Computed values

1. Si(111) with one Br on each top Si atom, etch step (*Si)3SiBr + HBr(g) → (*Si)2SiBr2 + *SiH (HBr breaking the Si-Si back bond), 1.15 nm² cell: transition-state theory on rev-vdW-DF2//r2SCAN+rVV10 (remark: r2SCAN+rVV10 missed its lab check on barriers; a lower path may exist) log10(rate/s⁻¹) per free site, from the gas at 1 Torr and 25 °C -59.5, log10(rate/s⁻¹) per free site, from the gas at 1 Torr and 250 °C -33.1, log10(rate/s⁻¹) per free site, from the gas at 1 Torr and 600 °C -19.0, log10(k/s⁻¹) from the adsorbed state at 25 °C -52.8, log10(k/s⁻¹) from the adsorbed state at 250 °C -25.5
2. (101) surface of α-cristobalite SiO2 with a single-silanol density of 4.9 nm⁻², etch step (*O)3SiCl + HF(g) → (*O)3SiF + HCl(g) (HF replacing Cl), 1.63 nm² cell: transition-state theory on r2SCAN+rVV10 (remark: this method missed its lab check on barriers; a higher saddle may lie on the way) log10(r/s⁻¹) for barrier crossing per vacant site from the gas at 1 Torr and 250 °C -7.8, log10(r/s⁻¹) for barrier crossing per vacant site from the gas at 1 Torr and 600 °C -3.6, log10(k/s⁻¹) for barrier crossing from the adsorbed state at 25 °C -16.8, log10(k/s⁻¹) for barrier crossing from the adsorbed state at 250 °C -4.0, log10(k/s⁻¹) for barrier crossing from the adsorbed state at 600 °C 2.7